[r²SCAN ΔSCF] amorphous In-Zn-O with In:Zn = 5:1, In atom (with a share of the trapped electrons; neighbours O at 2.04, 2.13, 2.16 and 2.38 Å; nearest metal In at 2.83 Å; 2.45 Å from the defect) at interstitial H (charge -1; as a hydroxyl; nearest metals In at 2.4 Å, Zn at 2.5 Å, In at 2.7 Å, In at 2.9 Å and In at 2.9 Å) (remark: not checked against measurements; a learned potential made the glass; it may ionize in a larger cell; metals trap two of the electrons, and in HSE06 such forms are almost never as stable as charge +1; without the cell's charged background, about 0.2 eV higher per unit of positive charge): In 3d XPS binding energy shift vs. the mean over In atoms in the defect-free film = -0.47 eV
[rev-vdW-DF2] the reaction CH3CH2OH* → CH3CHOH* + H* on Ir(111) precovered with 2.9 PF3 per nm², 1.03 nm² cell (remark: this method missed its lab check on clean surfaces' barriers; any barrier to entering the layer is left out): apparent activation energy relative to the gas-phase reactant = -0.16 eV
[PBEsol on r²SCAN geometries] tantalum carbide Ta2C (P-3m1), In impurity, chemical-potential range limited by precipitation of the pure elements or by vacancies forming spontaneously, without other compounds as competing phases (remark: not checked against measurements): activation energy for interstitial diffusion at equilibrium under Ta-rich conditions, referenced to the most stable site = 8.33 eV, activation energy for interstitial diffusion at equilibrium under C-rich conditions, referenced to the most stable site = 9.33 eV
[r²SCAN+rVV10] a shorted capacitor of polar (Pca21) Hf0.5Zr0.5O2 (001) between O-ended RuO2(100) electrodes, 8 cation planes thick, ordered alloy, rutile RuO2 strained to fit the film, abrupt single-domain model, polarization counted from cubic fluorite, with 1/2 O added and 1/2 H added for each outermost cation at its top interface, polarized away from the top interface (remark: not checked against measurements; the film became distorted at an interface): P_⊥(mid-film)/P_⊥(bulk) = 60 %
[PBE0-D3(BJ)//ωB97X-D3(BJ)] the gas-phase protolysis InF3 + PH3 → In(PH2)F2 + HF: ΔH of reaction at 298 K = -44.4 kJ/mol
[PBEsol at r²SCAN's lattice] fluorite CaF2, oxygen incorporated on the fluorine sublattice next to yttrium incorporated on the calcium sublattice, charge 0, C3v symmetry, local vibrational mode: the highest of 2, mainly a stretch of Y-O: ν_harm = 554 cm-1
[HSE06] w-AlN, calcium incorporated on the aluminum sublattice next to gallium incorporated on the aluminum sublattice, charge 0, spin 1/2, about C1 symmetry, nucleus: Ca with 5 N at 2.18 to 2.92 Å, part of the defect, 2.22 Å from the atom with the most spin: eQV_zz/h for ⁴³Ca = -3.97 MHz, asymmetry parameter η = 0.32, Voronoi atomic spin population ρ = 0.047 electrons, s-orbital spin population in the atom's PAW sphere = 0.004 electrons, site-projected net spin of p character (PAW sphere) = 0.013 electrons, N_d↑ − N_d↓ in the atom's PAW sphere = 0.032 electrons
[PBEsol on HSE06 geometries] hexagonal La2O3, fluorine incorporated on the oxygen sublattice next to silicon incorporated on the lanthanum sublattice, q = +1, S = 1/2, 6-fold coordinated O site with a mean La–O distance of 2.73 Å, approximate C1 symmetry (remark: this charge is never the stable one; the cell is far too small for this state): spin population summed over all F atoms = 0.00 electrons, spin population summed over all La atoms = 0.58 electrons, spin population summed over all O atoms = 0.41 electrons, spin population summed over all Si atoms = 0.00 electrons